Relaxed structures from a DFT study of these cases:
- Sn on Ga's site with added H near the interface of amorphous HfO2 on amorphous InGa3Zn2O8
- Sn on Ga's site near the interface of amorphous HfO2 on amorphous InGa3Zn2O8

They can include metastable forms and reference structures, such as a clean host or a free molecule. Learned potentials proposed many of the starting structures, and made any amorphous part.

A periodic cell (Ga29HHf40In10O160SnZn20, charge +2), relaxed in r2SCAN:
261
Lattice="11 0 0 0 11 0 0 0 25.96" pbc="T T T"
O 6.358 8.358 0.009
Ga 0.889 4.915 0.18
O 0.606 1.397 0.452
Ga 1.838 9.362 0.561
O 4.379 10.935 0.645
O 4.544 5.738 0.757
O 0.616 8.012 0.804
Zn 4.834 1.843 0.949
O 3.472 8.452 0.92
In 9.688 2.442 1.047
O 10.284 5.853 0.959
O 7.71 9.945 1.369
O 1.847 5.575 1.674
O 7.232 5.849 1.719
Zn 7.301 0.838 1.772
Zn 7.131 7.95 1.801
In 9.786 9.833 1.886
O 1.01 10.353 1.939
Zn 5.736 4.56 2.035
O 3.19 1.944 2.085
O 6.233 2.611 2.147
Ga 4.546 9.761 2.108
Ga 1.4 1.304 2.171
Zn 2.687 3.822 2.304
Ga 0.488 6.805 2.303
In 3.48 6.785 2.438
O 9.111 7.784 2.367
O 9.36 0.887 2.497
O 0.81 3.124 2.572
O 8.923 3.678 2.555
Ga 8.94 5.553 2.559
O 5.297 8.076 2.831
O 5.785 0.055 3.006
O 1.683 7.868 3.238
O 4.15 4.723 3.289
O 3.349 10.175 3.461
Zn 7.538 2.905 3.63
O 10.619 5.768 3.588
Zn 4.075 1.032 3.67
Ga 1.499 9.706 3.725
O 1.154 0.741 4.066
Ga 0.33 4.127 4.066
O 10.262 9.663 4.075
O 8.179 6.017 4.303
In 10.051 0.824 4.54
In 9.052 7.918 4.518
Ga 6.72 10.611 4.503
O 3.637 6.845 4.666
Ga 5.502 7.804 4.693
O 7.107 8.853 4.731
O 7.984 0.935 4.986
O 10.337 2.952 5.112
O 6.649 3.566 5.146
Ga 3.618 4.969 5.075
O 3.643 2.096 5.161
O 1.791 4.622 5.155
O 1.619 9.351 5.583
Ga 7.295 5.185 5.651
O 5.899 6.362 5.753
Ga 2.722 7.95 5.82
O 5.767 0.215 5.97
In 1.901 1.299 5.973
Zn 5.101 2.823 6.144
O 4.506 8.628 6.253
O 9.746 7.812 6.478
O 10.772 0.347 6.598
Zn 10.937 9.323 6.556
Ga 7.385 1.04 6.788
O 4.076 4.452 6.832
Ga 10.435 3.259 6.928
Ga 4.597 10.298 7.042
Zn 1.606 5.077 7.112
O 2.037 7.071 7.258
O 2.934 0.052 7.351
O 1.182 2.703 7.353
O 10.686 4.999 7.426
O 8.061 5.184 7.357
Zn 5.502 7.184 7.42
O 6.288 2.276 7.593
Ga 9.487 6.408 7.624
O 9.064 2.247 7.666
O 8.184 10.679 7.814
Ga 9.821 0.514 8.259
O 7.062 7.655 8.418
O 0.158 9.745 8.627
O 5.572 10.337 8.595
In 7.659 3.548 8.733
Ga 4.225 4.516 8.764
Ga 1.994 10.245 8.761
O 4.441 6.503 8.92
Ga 7.179 9.402 8.918
Ga 2.684 7.146 8.992
Zn 1.935 2.274 9.053
O 2.274 5.16 9.094
Zn 5.442 1.304 9.17
O 3.251 8.979 9.208
O 3.872 2.703 9.254
O 9.916 7.046 9.358
O 5.984 4.553 9.602
O 1.996 0.572 9.977
Ga 10.26 8.825 9.999
O 9.802 0.851 10.109
O 7.099 1.915 10.094
In 6.23 6.614 10.213
O 8.52 9.481 10.285
O 1.358 7.575 10.369
O 0.602 2.945 10.462
O 8.687 4.181 10.588
H 0.803 6.777 10.556
Ga 4.409 9.705 10.597
Ga 1.476 4.518 10.675
O 6.015 8.761 10.743
Ga 9.385 5.891 10.793
O 4.864 0.45 10.875
Ga 8.162 0.729 11.024
Zn 0.525 0.617 11.129
O 8.014 6.919 11.339
In 3.944 2.182 11.445
O 3.08 4.141 11.443
O 0.122 5.556 11.448
Zn 6.966 3.382 11.568
O 0.035 9.588 11.648
Ga 7.535 8.762 11.925
In 10.101 3.011 12.029
O 3.227 9.3 12.007
O 5.393 6.351 12.113
Sn 1.499 8.279 12.393
O 7.517 10.629 12.386
O 8.212 2.034 12.496
Ga 4.242 5.036 12.47
O 5.335 3.417 12.593
O 0.011 1.234 12.9
O 2.953 1.16 12.917
O 2.314 6.497 12.907
O 1.11 3.668 13.329
O 9.579 4.462 13.442
O 10.804 7.532 13.361
Zn 10.292 10.406 13.424
Zn 3.36 10.365 13.602
Hf 0.365 5.546 13.708
O 7.664 8.12 13.653
Zn 6.407 6.64 13.775
Hf 7.387 0.83 14.123
Hf 1.685 2.007 14.154
O 4.162 5.229 14.31
O 2.174 8.711 14.324
Zn 9.259 7.64 14.663
O 6.907 4.888 14.81
Hf 3.226 6.979 14.811
O 8.852 10.702 14.804
O 5.723 1.841 14.925
O 5.108 7.708 14.942
O 0.332 10.587 15.054
O 8.609 2.234 15.232
Hf 5.123 3.72 15.184
O 6.124 10.438 15.196
Hf 8.721 4.275 15.35
O 1.663 5.695 15.29
O 10.091 5.882 15.422
O 3.039 10.955 15.41
O 3.117 2.93 15.454
O 0.682 1.933 15.905
Hf 9.969 0.888 16.107
Hf 1.48 9.472 16.224
Hf 4.756 0.508 16.327
O 8.073 7.724 16.287
Hf 6.28 8.706 16.312
O 2.671 7.692 16.675
O 10.92 8.075 16.704
O 0.039 4.073 16.994
Hf 0.614 6.12 16.965
O 5.458 4.037 17.096
Hf 1.901 3.03 17.209
O 8.38 4.517 17.329
O 4.808 9.742 17.418
O 5.519 7.241 17.632
O 10.141 10.434 17.561
O 6.071 1.198 17.726
O 3.556 1.849 17.877
O 9.517 1.891 17.88
Hf 9.133 8.556 17.864
O 2.214 10.163 17.914
O 2.19 4.916 17.991
Hf 6.843 5.717 18.013
O 7.434 9.694 17.962
Hf 3.682 8.151 18.446
O 1.074 1.823 18.673
Hf 5.32 2.838 18.844
Hf 10.036 3.723 18.752
O 10.73 5.852 18.825
O 8.178 6.954 18.848
O 1.702 7.655 19.11
Hf 10.216 0.554 19.274
Hf 6.63 0.076 19.371
Hf 2.734 0.536 19.368
O 6.052 4.79 19.512
O 10.133 8.446 19.628
O 3.851 6.478 19.666
O 7.014 2.17 19.857
Hf 1.8 5.728 19.89
O 4.726 0.985 20.023
O 8.722 4.576 19.999
O 3.544 9.508 20.039
O 0.862 10.792 20.209
O 8.525 10.863 20.184
O 0.675 4.019 20.261
O 4.196 3.452 20.438
Hf 9.489 6.468 20.449
O 9.877 2.203 20.489
Hf 0.906 8.804 20.614
O 6.28 9.814 21.001
O 2.393 1.67 21.169
Hf 4.732 5.337 21.198
Hf 7.743 3.334 21.349
O 0.406 6.798 21.321
O 8.197 7.69 21.437
Hf 0.608 2.447 21.528
O 2.662 5.6 21.73
Hf 4.461 9.082 21.862
Hf 8.208 9.646 21.889
Hf 4.259 2.043 22.024
O 6.633 4.907 22.013
O 5.359 7.203 22.017
O 10.351 9.518 22.01
O 2.368 8.453 22.105
O 9.114 5.485 22.333
O 6.284 2.188 22.504
O 4.257 10.991 22.529
O 4.248 3.995 22.913
Hf 7.263 6.658 22.939
O 8.747 2.803 23.028
Hf 1.693 6.789 23.081
O 0.542 3.542 23.173
O 0.454 1.001 23.259
O 7.276 8.705 23.543
O 8.731 10.786 23.554
Hf 10.737 10.212 23.818
Hf 9.668 4.418 23.94
O 0.403 8.245 23.999
O 4.306 8.935 24.032
O 3.208 1.748 24.067
Hf 7.144 2.184 24.411
O 3.162 6.357 24.404
O 0.358 5.826 24.509
O 5.847 5.958 24.498
O 8.605 6.434 24.633
Hf 3.959 10.878 24.561
O 6.101 0.314 24.659
Hf 1.301 2.202 24.701
Hf 4.18 4.482 24.803
O 1.923 10.36 24.99
O 8.096 3.868 25.181
Hf 7.529 9.976 25.19
O 5.468 3.008 25.406
Hf 10.236 7.39 25.403
Hf 4.684 7.47 25.364
O 10.727 3.527 25.562
O 2.381 3.841 25.577
O 9.639 9.412 25.557
Zn 7.267 5.477 25.816
O 8.208 1.218 25.914

A periodic cell (Ga29HHf40In10O160SnZn20), relaxed in r2SCAN:
261
Lattice="11 0 0 0 11 0 0 0 25.96" pbc="T T T"
O 6.292 8.364 0.001
Ga 0.869 4.831 0.199
O 0.628 1.323 0.372
Ga 1.804 9.341 0.545
O 4.514 5.728 0.748
O 4.257 10.979 0.666
O 0.521 8.046 0.833
O 3.436 8.439 0.916
Zn 4.761 1.876 0.988
O 10.267 5.815 0.96
In 9.733 2.431 1.087
O 7.681 9.953 1.321
Zn 7.274 0.844 1.696
O 1.824 5.502 1.69
O 7.18 5.843 1.704
Zn 7.078 7.953 1.773
In 9.774 9.805 1.812
O 1.033 10.36 1.927
Ga 1.393 1.286 2.118
O 6.219 2.603 2.134
Zn 5.704 4.556 2.06
Ga 4.484 9.758 2.087
O 3.15 2.009 2.183
Ga 0.495 6.766 2.278
O 9.025 7.768 2.331
O 0.588 3.032 2.378
O 9.341 0.849 2.458
Ga 8.888 5.589 2.53
In 3.457 6.747 2.459
O 8.893 3.704 2.563
Zn 2.62 3.825 2.696
O 5.232 8.066 2.835
O 5.745 0.045 2.965
O 1.683 7.851 3.179
O 4.238 4.851 3.369
O 3.329 10.136 3.484
Zn 7.537 2.842 3.619
O 10.579 5.787 3.571
Zn 4.025 0.985 3.708
Ga 1.473 9.67 3.715
Ga 0.155 4.058 3.886
O 10.288 9.638 3.973
O 1.155 0.756 4.056
O 8.161 6.035 4.292
Ga 6.725 10.64 4.443
In 10.064 0.789 4.489
In 9.052 7.938 4.478
O 1.888 4.253 4.575
Ga 5.454 7.87 4.677
O 7.093 8.88 4.689
O 3.47 6.867 4.804
O 7.987 0.986 4.885
O 10.233 2.953 5.035
O 6.604 3.522 5.118
Ga 3.472 5.024 5.147
O 3.654 1.926 5.286
Ga 7.199 5.167 5.548
O 1.593 9.353 5.583
O 5.853 6.398 5.668
O 5.823 0.255 5.929
In 1.852 1.251 6.022
Ga 2.723 8.018 5.997
Zn 5.035 2.877 6.162
O 4.529 8.692 6.272
O 9.711 7.905 6.444
O 10.778 0.337 6.551
Ga 7.419 1.148 6.705
Zn 10.99 9.324 6.681
Ga 10.412 3.388 6.808
O 4.051 4.497 6.836
Ga 4.652 10.394 7.028
O 1.037 2.672 7.328
O 10.467 5.144 7.297
O 7.885 5.197 7.288
O 2.959 0.023 7.44
Zn 5.611 7.204 7.352
O 6.279 2.316 7.576
O 9.045 2.328 7.561
Ga 9.059 6.639 7.613
O 2.027 7.343 7.554
O 8.247 10.777 7.69
Zn 0.976 5.769 8.127
Ga 9.859 0.623 8.198
O 7.324 7.658 8.183
O 5.677 10.373 8.539
In 7.665 3.598 8.693
O 0.326 9.83 8.669
Ga 4.169 4.589 8.772
O 4.543 6.633 8.829
Ga 7.312 9.443 8.752
Ga 2.117 10.376 8.959
Zn 5.494 1.425 9.144
Zn 1.697 2.562 9.069
O 3.727 2.768 9.139
O 10.052 6.988 9.203
Ga 2.853 7.338 9.247
O 2.371 5.416 9.493
O 5.963 4.594 9.566
O 3.348 9.138 9.604
O 9.902 1.014 10.024
Ga 10.475 8.765 9.992
O 8.69 9.493 10.02
O 1.885 0.766 10.126
O 7.171 2.012 10.087
In 6.306 6.619 10.15
O 1.26 7.744 10.333
O 8.842 4.198 10.498
O 6.29 8.781 10.485
O 0.828 3.304 10.594
Ga 9.521 5.906 10.684
Ga 4.775 9.796 10.701
O 4.875 0.596 10.767
H 0.884 6.948 10.796
Ga 8.299 0.823 10.967
In 3.423 1.94 11.187
O 8.115 6.921 11.172
Zn 0.357 0.319 11.306
Ga 1.769 4.715 11.335
O 3.508 4.035 11.544
Zn 7.235 3.4 11.565
O 0.126 5.762 11.588
Ga 7.858 8.845 11.671
O 10.572 9.575 11.709
O 5.04 6.67 11.814
In 10.259 3.106 12.047
O 7.519 10.695 12.208
Sn 2.054 8.764 12.409
O 8.428 2.025 12.464
Ga 4.663 5.054 12.479
O 4.308 9.299 12.463
O 0.296 1.449 12.849
O 6.161 4.08 12.897
O 2.231 6.672 12.93
O 3.213 1.192 13.103
O 1.386 3.994 13.172
Zn 5.622 7.942 13.198
O 7.487 8.256 13.372
O 9.802 4.382 13.671
O 10.351 7.614 13.653
Zn 10.268 9.55 13.708
Hf 0.273 5.844 13.788
Zn 4.05 10.489 13.93
Hf 1.786 2.231 14.014
Hf 7.473 0.792 14.059
O 4.313 5.253 14.32
O 2.292 8.656 14.499
Zn 8.64 7.255 14.576
O 5.887 2.07 14.738
O 8.848 10.598 14.778
Hf 3.221 6.9 14.884
Hf 5.76 4.048 15.008
O 4.985 7.927 15.024
O 0.379 10.491 15.035
O 5.943 10.609 15.135
O 8.676 2.144 15.202
O 1.638 5.659 15.331
O 7.386 5.096 15.436
O 3.219 2.729 15.527
O 10.108 5.941 15.645
O 0.682 2.01 15.695
Hf 9.191 4.115 15.721
O 3.241 10.838 15.656
Hf 10.053 0.788 16.002
Hf 4.627 1.177 16.156
Hf 1.571 9.446 16.236
O 7.892 7.788 16.257
Hf 6.166 8.888 16.479
O 2.682 7.561 16.781
O 0.017 8.069 16.794
O 5.512 3.949 17.008
O 10.996 4.021 16.992
Hf 0.699 6.164 17.069
Hf 1.888 2.987 17.166
O 10.208 10.367 17.486
O 6 1.216 17.622
O 8.471 4.294 17.618
O 5.482 7.2 17.568
O 9.592 1.809 17.809
Hf 6.884 5.677 17.784
Hf 9.181 8.49 17.758
O 7.56 9.762 17.846
O 3.552 1.913 17.918
O 2.187 4.823 18.027
O 5.02 9.693 18.023
O 2.278 10.022 17.994
Hf 3.685 8.104 18.519
O 1.105 1.74 18.567
O 8.255 6.855 18.718
Hf 5.349 2.875 18.817
Hf 10.053 3.63 18.846
O 10.76 5.741 18.881
O 1.67 7.538 19.12
Hf 10.11 0.423 19.213
Hf 6.446 10.933 19.227
Hf 2.714 0.493 19.345
O 6.095 4.814 19.39
O 10.135 8.436 19.574
O 3.847 6.436 19.692
O 6.97 2.116 19.802
Hf 1.785 5.625 19.94
O 4.677 0.945 20.008
O 8.403 10.794 20.116
O 8.848 4.516 20.208
O 3.304 9.44 20.185
O 0.791 10.798 20.201
O 0.727 3.889 20.304
O 9.863 2.088 20.427
O 4.234 3.444 20.432
Hf 9.475 6.478 20.443
Hf 0.962 8.785 20.582
O 6.178 9.747 20.951
O 2.39 1.615 21.152
Hf 4.754 5.32 21.182
Hf 7.67 3.251 21.301
O 0.397 6.761 21.305
O 8.09 7.673 21.343
Hf 0.567 2.283 21.509
O 2.667 5.57 21.761
Hf 8.133 9.623 21.811
Hf 4.408 9.047 21.901
Hf 4.242 2.004 21.998
O 6.654 4.886 21.971
O 5.314 7.169 22.028
O 10.295 9.462 21.963
O 2.294 8.421 22.197
O 6.258 2.131 22.508
O 9.129 5.657 22.457
O 4.262 10.967 22.544
O 4.258 3.956 22.905
Hf 7.244 6.661 22.943
O 8.737 2.773 22.953
O 0.488 3.465 23.116
Hf 1.634 6.741 23.087
O 0.435 0.924 23.226
O 7.189 8.704 23.485
O 8.68 10.746 23.505
Hf 10.68 10.146 23.77
Hf 9.672 4.357 23.87
O 3.175 1.712 24.036
O 0.326 8.187 23.987
O 4.276 8.918 24.043
Hf 7.112 2.187 24.409
O 3.108 6.337 24.419
O 0.311 5.773 24.525
O 5.794 5.941 24.471
Hf 3.919 10.859 24.568
O 6.072 0.302 24.712
Hf 1.272 2.17 24.655
O 8.474 6.58 24.724
Hf 4.144 4.46 24.785
O 1.905 10.282 24.947
O 8.032 3.924 25.049
Hf 7.493 9.937 25.142
O 5.43 2.99 25.412
Hf 10.188 7.339 25.405
Hf 4.634 7.434 25.363
O 10.678 3.483 25.528
O 2.332 3.811 25.486
O 9.6 9.402 25.526
Zn 7.211 5.476 25.802
O 8.22 1.277 25.889

A periodic cell (Ga29HHf40In10O160SnZn20), relaxed in r2SCAN:
261
Lattice="11 0 0 0 11 0 0 0 25.96" pbc="T T T"
O 6.297 8.384 0.02
Ga 0.86 4.854 0.209
O 0.623 1.337 0.363
Ga 1.816 9.345 0.542
O 4.521 5.742 0.743
O 4.273 10.987 0.667
O 0.559 8.026 0.815
O 3.451 8.451 0.924
Zn 4.766 1.89 0.979
O 10.264 5.825 0.967
In 9.734 2.437 1.084
O 7.676 9.971 1.342
Zn 7.271 0.86 1.715
O 1.832 5.512 1.694
O 7.183 5.855 1.709
Zn 7.084 7.962 1.794
In 9.773 9.823 1.826
O 1.028 10.362 1.909
Ga 1.398 1.295 2.111
O 6.219 2.603 2.135
Zn 5.721 4.561 2.081
Ga 4.503 9.761 2.091
O 3.154 2.023 2.168
Ga 0.504 6.773 2.282
O 9.043 7.784 2.319
O 0.595 3.043 2.371
O 9.342 0.862 2.465
O 8.886 3.709 2.542
Ga 8.895 5.589 2.523
In 3.469 6.76 2.468
Zn 2.632 3.837 2.692
O 5.245 8.069 2.857
O 5.759 0.043 2.987
O 1.691 7.854 3.186
O 4.251 4.873 3.368
O 3.332 10.151 3.462
Zn 7.569 2.827 3.619
O 10.582 5.792 3.571
Zn 4.047 0.996 3.684
Ga 1.483 9.673 3.701
Ga 0.175 4.064 3.89
O 1.167 0.75 4.034
O 10.319 9.631 3.971
O 8.16 6.041 4.277
In 10.085 0.786 4.492
In 9.095 7.922 4.479
Ga 6.75 10.621 4.455
O 1.907 4.284 4.558
Ga 5.496 7.847 4.701
O 7.133 8.861 4.678
O 3.493 6.888 4.824
O 8.014 0.96 4.908
O 10.229 2.941 4.998
O 6.599 3.523 5.074
Ga 3.49 5.037 5.149
O 3.674 1.908 5.272
Ga 7.217 5.148 5.533
O 1.655 9.398 5.581
O 5.881 6.382 5.702
O 5.878 0.205 5.969
In 1.916 1.11 6.008
Ga 2.788 8.062 6.026
Zn 5.066 2.847 6.136
O 4.606 8.658 6.32
O 9.78 7.866 6.439
O 10.804 0.287 6.535
Ga 7.458 1.084 6.741
Zn 0.047 9.287 6.69
Ga 10.47 3.347 6.771
O 4.102 4.486 6.813
Ga 4.779 10.329 7.12
O 1.084 2.588 7.249
O 10.516 5.114 7.172
O 7.921 5.148 7.262
Zn 5.673 7.16 7.414
O 3.079 10.97 7.443
O 9.094 2.288 7.54
O 6.318 2.299 7.551
Ga 9.082 6.596 7.591
O 2.074 7.437 7.598
O 8.307 10.715 7.734
Zn 0.921 5.907 8.068
Ga 9.904 0.595 8.176
O 7.412 7.609 8.165
O 0.448 9.798 8.649
O 5.807 10.345 8.626
In 7.716 3.571 8.667
Ga 4.203 4.603 8.729
Ga 7.461 9.355 8.824
O 4.559 6.601 8.89
Zn 1.803 2.505 8.955
Ga 2.252 10.294 8.954
Zn 5.463 1.478 9.124
O 10.193 6.826 9.146
O 3.776 2.812 9.151
Ga 2.867 7.354 9.325
O 2.352 5.364 9.352
O 6.012 4.566 9.576
O 3.506 9.133 9.666
O 2.013 0.754 10.011
O 9.86 0.962 9.998
Ga 10.723 8.635 9.966
O 8.931 9.216 10.045
O 7.163 2.01 10.051
In 6.269 6.55 10.29
O 1.351 7.698 10.42
O 8.872 4.119 10.476
O 6.45 8.747 10.498
O 0.879 3.085 10.562
Ga 9.611 5.817 10.641
Ga 4.939 9.857 10.743
O 4.876 0.691 10.758
Ga 8.277 0.912 10.999
Ga 1.706 4.667 11.017
Zn 0.465 0.456 11.065
In 3.397 2.006 11.239
O 8.169 6.762 11.168
Zn 7.022 3.443 11.503
O 3.377 4.095 11.579
O 0.124 5.438 11.636
Ga 8.003 8.655 11.668
O 10.986 9.609 11.686
O 5.02 6.755 11.938
In 10.186 3.118 12.021
O 7.986 10.555 12.229
Sn 1.775 8.423 12.389
O 8.157 2.076 12.509
Ga 4.331 5.226 12.648
O 4.968 9.68 12.578
O 10.858 1.225 12.756
O 5.926 4.152 12.821
O 2.797 0.996 12.927
O 2.433 6.353 13.061
Zn 9.938 10.444 13.121
O 1.23 3.612 13.265
O 10.892 7.459 13.269
Zn 5.734 8.057 13.28
O 7.687 8.09 13.412
Zn 3.532 10.282 13.613
O 9.726 4.319 13.681
Hf 0.475 5.469 13.811
Hf 7.334 0.799 14.133
Hf 1.426 1.821 14.117
H 10.869 7.929 14.115
O 4.375 5.227 14.553
O 1.923 8.421 14.649
O 5.633 2.014 14.664
Zn 8.415 6.827 14.661
O 8.913 10.684 14.749
Hf 5.911 4.024 14.917
Hf 3.233 6.892 15.035
O 4.951 7.977 15.054
O 0.618 0.032 15.167
O 8.322 2.147 15.322
O 7.531 5.106 15.268
O 6.116 10.633 15.349
O 2.837 2.345 15.526
O 0.002 2.47 15.537
O 1.728 5.464 15.472
O 10.203 5.937 15.494
O 3.317 10.56 15.528
Hf 9.347 3.99 15.737
Hf 9.896 0.863 16.085
Hf 4.549 1.022 16.115
O 7.843 7.715 16.329
Hf 1.461 9.552 16.262
Hf 6.164 8.895 16.532
O 10.948 8.092 16.753
O 5.605 4.016 16.947
O 2.63 7.525 16.884
O 0.005 4.162 17.142
Hf 0.721 6.227 17.099
Hf 1.831 3.09 17.158
O 10.291 10.398 17.472
O 5.92 1.238 17.61
O 8.493 4.386 17.564
O 5.429 7.219 17.612
Hf 6.875 5.723 17.789
Hf 9.156 8.499 17.784
O 9.469 1.849 17.871
O 3.528 2.01 17.909
O 7.597 9.814 17.857
O 2.331 10.074 17.958
O 2.227 4.856 18.108
O 5.032 9.725 18.067
O 1.05 1.761 18.431
Hf 3.663 8.152 18.554
Hf 5.322 2.931 18.748
O 8.238 6.904 18.773
Hf 10.006 3.684 18.897
O 10.752 5.84 18.92
Hf 10.065 0.428 19.233
O 1.639 7.607 19.159
Hf 6.413 10.996 19.236
Hf 2.693 0.559 19.324
O 6.071 4.873 19.378
O 10.114 8.531 19.588
O 6.932 2.165 19.773
O 3.815 6.514 19.755
O 4.642 0.972 20.004
Hf 1.755 5.68 19.973
O 8.8 4.566 20.218
O 3.255 9.507 20.205
O 0.782 10.861 20.176
O 8.364 10.854 20.15
O 0.682 3.928 20.303
O 9.861 2.106 20.432
O 4.263 3.478 20.431
Hf 9.46 6.532 20.474
Hf 0.954 8.848 20.623
O 6.157 9.795 20.972
O 2.362 1.692 21.116
Hf 4.732 5.354 21.197
Hf 7.613 3.284 21.302
O 0.377 6.827 21.339
O 8.082 7.731 21.367
Hf 0.538 2.324 21.532
O 2.633 5.584 21.788
Hf 8.107 9.674 21.839
Hf 4.386 9.084 21.909
Hf 4.222 2.042 21.988
O 6.632 4.924 21.976
O 5.308 7.208 22.048
O 10.289 9.534 21.974
O 2.287 8.458 22.224
O 4.228 0.005 22.543
O 6.238 2.152 22.501
O 9.114 5.695 22.456
O 8.71 2.823 22.942
O 4.245 3.987 22.909
Hf 7.233 6.698 22.955
O 0.464 3.508 23.127
Hf 1.62 6.775 23.113
O 0.434 0.958 23.23
O 7.201 8.731 23.518
O 8.671 10.79 23.532
Hf 10.672 10.183 23.795
Hf 9.643 4.404 23.887
O 3.159 1.744 24.037
O 0.291 8.216 23.988
O 4.286 8.953 24.05
Hf 7.109 2.198 24.407
O 3.106 6.371 24.429
O 0.301 5.803 24.537
O 5.794 5.965 24.473
Hf 3.91 10.892 24.571
O 6.061 0.326 24.703
Hf 1.262 2.211 24.659
O 8.48 6.557 24.729
Hf 4.14 4.487 24.797
O 1.904 10.291 24.946
O 8.023 3.924 25.07
Hf 7.486 9.974 25.173
O 5.424 3.007 25.404
Hf 10.175 7.366 25.423
Hf 4.639 7.462 25.367
O 10.667 3.507 25.529
O 2.324 3.842 25.487
O 9.596 9.425 25.549
Zn 7.192 5.481 25.812
O 8.208 1.277 25.891
